VWPd4 [P4/mmm], (101) surface, 10.6 Å film by r²SCAN (remark: doubtful) -> net magnetization 0.01 μ_B/atom
Mn2Ge [I4/mmm], (001) surface, 12.3 Å film by GGA-PBEsol -> net magnetization 1.05 μ_B/atom
HfMn6Sn6 [P6/mmm], (10-11) surface, 12.2 Å film by AM05 -> net magnetization 1.06 μ_B/atom
RaIrPtO6 [P312] by r²SCAN -> net magnetization 0.33 μ_B/atom